Calculated properties

[r2SCAN] NaHTe [R3m, no. 160]: density = 3.45 g/cc, formation energy ΔEcp relative to the most competing phases = 94 meV atom⁻¹, cohesive energy = 2.38 eV per atom
[r²SCAN+rVV10] monoclinic ZnAs2: calculated Eg = 0.50 eV; vs experiment: band gap = 0.92 eV
[r2SCAN] CuK2CsSi4 [Ama2, no. 40]: position of the strongest Raman peak = 490 cm-1, Raman efficiency of the most intense line above 50 cm⁻¹ = 2167.1 10⁻⁹ per cm and steradian, Raman efficiency summed over all non-longitudinal modes above 50 cm⁻¹ = 5855.5 10⁻⁹ per cm and steradian, area fraction of the most intense Raman band among all bands above 50 cm⁻¹ (excluding longitudinal modes) = 37 %, maximum zone-center phonon frequency without the nonanalytic correction = 490 cm-1
[HSE06] TiNd2O3S2 [Immm, no. 71] (remark: 4f levels left out): calculated Eg = 1.57 eV